Task: estimate the LC-ωPBE-D3(BJ)/SMD//B3LYP-D4 result for the aqueous cleavage of the Al-Sb bond of Al(OH)2(H2O)-SbH2 (a cluster model of AlSb) by HCl (3 further explicit waters, etchant at 1 mol/L, its parts already together, a path on which the metal first binds the new group) (remark: this method missed its lab check; the change with temperature is unreliable; the metal has fewer neighbors than in many solids, so may react far more easily than its film; the metal may hold too few waters; ωB97M-V's barriers on metals are below measured ones).
Answer: decadic logarithm of the Eyring–Polanyi rate per bond in s⁻¹ at 80 °C with the pre-formed etchant complex at 1 mol dm⁻³ 6.4